First-principles data

amorphous gallium zinc oxide with an atomic Ga:Zn ratio of 5:1, O atom (bonded to 2 Ga and 1 Zn; 3.68 Å from the defect) at interstitial H (charge +1; as a hydroxyl; nearest metals Ga at 2.3 Å, Zn at 2.4 Å, Zn at 2.8 Å, Ga at 3.0 Å and Ga at 3.3 Å) / r2SCAN (remark: such values missed their lab check; a learned potential made the glass) / ¹⁷O C_Q 4.61 MHz / electric-field-gradient (EFG) asymmetry η 0.76
reaction of In(CH3O)2(CH3) with CH3OH to form In(CH3O)3 and CH4 in the gas phase / PW6B95-D3(BJ)//ωB97X-D3(BJ) (remark: the same calculation in ωB97M-V missed its lab check on activation energies) / enthalpic barrier at 298 K from infinitely separated reactants along the singlet reaction path 78.5 kJ mol⁻¹
hydroxylated TiO2 (anatase) (001), 4.7 terminal OH/nm^2, reaction O-H* + TiBr4 → O-TiBr3* + HBr (first ligand exchange), A = 1.28 nm² per surface cell / r²SCAN+rVV10 (remark: other bonds change too) / ΔZPE‡ (transition state minus adsorbed state) -0.12 eV / ZPE shift of the initial-state adsorption energy (before reaction) 0.02 eV
gaseous In(iPr)3, name: triisopropylindium / binary-encounter-Bethe (BEB) theory on G0W0 levels//ωB97X-D3(BJ) (remark: not checked against measurements) / position of the maximum in the electron ionisation cross-section 71 eV
conversion of one adsorbed N2H4 to 2 adsorbed NH2 species on the molybdenum (321) surface precovered by (CH3)3CN at an areal density of 3.0 per nm², in-plane cell area 1.67 nm² / rev-vdW-DF2 (remark: this method missed its lab check on clean surfaces' barriers; the layer has a lower arrangement that the search missed; the layer rearranges into a higher form than its reference, and a lower one may exist; the search may have missed a lower arrangement of the layer; any barrier to entering the layer is left out) / transition-state level on the energy profile, with the gas-phase reactant as zero -1.39 eV
intermediate of the gas-phase ligand exchange MoCp2Cl2 + AlCl3 → MoCpCl3 + AlCpCl2, on the singlet surface, new bonds made with the old ones still present / PBE0-D3(BJ)//ωB97X-D3(BJ) (remark: not checked against measurements; spin-contaminated) / H_rel (298 K, separated reactants as zero) 26.8 kJ mol⁻¹
zinc-blende-type GaN alloyed with Sr and Sn at cation fractions of 16.7% and 16.7%, respectively, zero pressure, one Ga32Sr8Sn8N48 SQS / r²SCAN+rVV10 / volume/cation 26.42 Å³
the reaction SiHOC(CH3)(CHC(CH3)(O))* → SiOC(CH3)(CHC(CH3)(O))* + H* on Pt(111) / r²SCAN+rVV10//rev-vdW-DF2 (remark: the same calculation in rev-vdW-DF2 missed its lab check) / forward activation barrier from the adsorbed reactant 0.39 eV